Calculated properties

## Mg2Ga2Se5 (P-3m1)
HSE06 results
calculated least direct gap: 1.34 eV
calculated band gap with spin-orbit coupling: 1.20 eV

## Fe13Si3 (iron silicide) (No. 221)
r²SCAN results
surface energy of the lowest termination of the easiest face: 2.09 J/m²
work function of the lowest termination of the easiest face: 4.68 eV